Simulation summary

r²SCAN on HSE06 geometries gives an In$_{Si}$ center in c-Si (charge 0, spin 1/2, about Cs symmetry, nucleus: Si with 4 Si at 2.34 to 2.36 Å, 6.16 Å from the atom with the most spin) (remark: the cell is far too small for this state; the isotropic part lacks core polarization) an isotropic ²⁹Si hyperfine coupling a of -3.89 MHz and an axial ²⁹Si hyperfine coupling b (A∥ = a + 2b) of -2.64 MHz.